DFT results

triclinic Cl₆Fe₂Ru (P1̄, #2) by r2SCAN+rVV10 → heat of formation -0.98 eV atom⁻¹
cubic Mn₂PtTi (F4̄3m, #216) by r²SCAN → atomic volume 15.2 Å^3/atom
monoclinic O₅Sr₃Ti (C2, #5) by r²SCAN → computed electronic band gap 2.91 eV
MgB2O4 (I-4) by GGA-PBE → atomic volume 8.5 Å^3/atom